Simulation summary

At the rigid-ion Morse (force field) level, the (110) facet of MnNiO2 (P4/mmm, no. 123) (8.7 Å thick film) (remark: not the ground state) shows a surface energy σ of 0.97 J/m².

According to PBEsol, the (010) facet of Si2GeC (Cm, no. 8) (5.2 Å thick film) has a surface energy σ of 0.99 J/m².

At the SevenNet-0 (machine-learned potential) level, the (010) facet of InPb (C2/m, no. 12) (10.3 Å thick film) shows a surface energy σ of 0.22 J/m².

At the EAM (force field) level, the (001) facet of TiAl2 (I41/amd, no. 141) (12.1 Å thick film) shows a surface energy σ of 1.09 J/m².

At the PBEsol level, the (101) facet of Nb4CoSi (P4/mcc, no. 124) (5.8 Å thick film) shows a surface energy σ of 2.71 J/m².

At the r²SCAN level, the (100) facet of Li3PS2Se2 (P-421m, no. 113) (15.4 Å thick film) (remark: doubtful: it includes the strain energy of another functional's geometry) shows a surface energy σ of 0.28 J/m².

At the PBE level, the (11-20) facet of Ag3Ge (P-6m2, no. 187) (8.6 Å thick film) (remark: doubtful: it includes the strain energy of another functional's geometry) shows a surface energy σ of 0.83 J/m².

At the LDA level, the (010) surface of KYC4 (C2/m) (7.7 Å film) (remark: doubtful: it includes the strain energy of another functional's geometry) shows a surface energy σ of 0.73 J/m².

According to PBE, the (010) surface of IrPt (Pmmn) (5.8 Å film) (remark: doubtful: it includes the strain energy of another functional's geometry) has a surface energy σ of 2.32 J/m².

At the vdW-DF-C09 level, the (010) surface of Li4AlTaO6 (Amm2) (10.3 Å film) (remark: doubtful: it includes the strain energy of another functional's geometry) shows a surface energy σ of 0.79 J/m².

As measured, TiO2 (rutile, P42/mnm) has a mean surface energy of 2.2 J/m² (calorimetry). According to PBE, the (100) facet of baddeleyite-type TiO2 (P21/c, no. 14) (9.4 Å thick film) (remark: doubtful: it includes the strain energy of another functional's geometry) has a surface energy σ of 1.03 J/m².

At the MACE-MPA-0 (machine-learned potential) level, the (100) facet of PtPdSi2 (Pmn21, no. 31) (5.4 Å thick film) shows a surface energy σ of 1.39 J/m².

At the MEAM (force field) level, the (10-10) surface of FePd (R-3m) (6.3 Å film) shows a surface energy σ of 1.95 J/m².

According to r²SCAN, the (11-20) facet of SrZn2Sb2 (P-3m1, no. 164) (9.0 Å thick film) (remark: doubtful: it includes the strain energy of another functional's geometry) has a surface energy σ of 0.48 J/m².

According to WC, the (100) facet of B19 TiPt (Pmma, no. 51) (6.9 Å thick film) (remark: doubtful: it includes the strain energy of another functional's geometry) has a surface energy σ of 2.11 J/m².

At the LDA level, the (110) facet of rock-salt TiN (9.0 Å thick film) shows a surface energy σ of 3.27 J/m².

According to PBE, the (001) facet of PdTeSe (C2/m, no. 12) (17.3 Å thick film) has a surface energy σ of 0.35 J/m².

According to PW91, the (010) surface of Ta2O5 (Cmmm) (19.5 Å film) (remark: doubtful: it includes the strain energy of another functional's geometry) has a surface energy σ of 0.64 J/m².

At the PBEsol level, the (100) facet of YNi2B2C (I4/mmm, no. 139) (3.5 Å thick film) shows a surface energy σ of 2.36 J/m².

Experiment gives Au (Fm-3m) a mean surface energy of 1.41 J/m² (near melting point). According to revPBE+D3(BJ), the (001) facet of fcc Au (8.3 Å thick film) has a surface energy σ of 1.96 J/m².

According to MEAM (force field), the (11-20) facet of CSi3 (P3m1, no. 156) (8.4 Å thick film) has a surface energy σ of 1.88 J/m².

At the PBE level, the (0001) surface of Ni3S2 (R32) (4.8 Å film) shows a surface energy σ of 1.22 J/m².

According to EAM (force field), the (110) facet of L10 NiCu (10.5 Å thick film) has a surface energy σ of 2.67 J/m².

At the PBE level, the (11-20) facet of rhombohedral perovskite BiAlO3 (5.4 Å thick film) shows a surface energy σ of 0.72 J/m².

At the r²SCAN level, the (110) facet of B2 RhAl (12.7 Å thick film) shows a surface energy σ of 1.99 J/m².

At the PET-MAD-S 1.6 (machine-learned potential) level, the (010) facet of AlBN2 (Cm, no. 8) (6.7 Å thick film) shows a surface energy σ of 2.18 J/m².

At the PBEsol level, the (001) facet of C49 ZrSi2 (3.7 Å thick film) shows a surface energy σ of 1.81 J/m².

According to PBE, the (110) facet of zinc-blende InSb (F-43m, no. 216) (18.8 Å thick film) has a surface energy σ of 0.35 J/m².

At the PET-OMat-S+D3(BJ) (machine-learned potential) level, the (11-20) facet of wurtzite CdS (8.2 Å thick film) shows a surface energy σ of 0.51 J/m².

At the PBE level, the (110) facet of zinc-blende AlP (F-43m, no. 216) (5.8 Å thick film) shows a surface energy σ of 0.95 J/m².

At the PBEsol level, the (110) facet of c-BN (7.7 Å thick film) (remark: doubtful: it includes the strain energy of another functional's geometry) shows a surface energy σ of 3.12 J/m².

At the r²SCAN level, the (110) surface of Ni2GeSi (Pmm2) (4.6 Å film) (remark: doubtful: it includes the strain energy of another functional's geometry) shows a surface energy σ of 0.95 J/m².